1. pristine Mo(110) compared to a-InGaZnO4 with a surface OH density of 6.9 per nm², initial uptake of MoO2Cl2 with no inhibitor, precursor pressure of 10 Pa: transition-state theory on rev-vdW-DF2//r²SCAN+rVV10 (no better than guessing on published processes) (remark: this method missed its lab check on sticking probabilities; first steps on ideal surfaces, not a film's selectivity; one patch of a glass that a learned potential made; the slab has a lower form; this approach missed its lab check on selectivity; uptake on InGaZnO4 may be too high; uptake on Mo(110) may be too high) base-10 logarithm of the uptake rate on Mo(110) relative to InGaZnO4 at 250 °C 0.2